Simulation summary

elementary step HCN* → CN* + H* on CN-precovered Ir(111) (6.8 CN/nm²), 1.03 nm² cell
functional: rev-vdW-DF2
remark: this method missed its lab check on clean surfaces' barriers; the barrier may be too high, as the path starts above the reactants' lowest state; the layer rearranges into a higher form than its reference, and a lower one may exist; the search may have missed a lower arrangement of the layer
energy barrier for the surface reaction from the adsorbed initial state: 1.89 eV
energy of the activated complex relative to the reactant in the gas phase: 0.47 eV
ΔΔE_TS (covered − clean, each vs. gas phase): 0.83 eV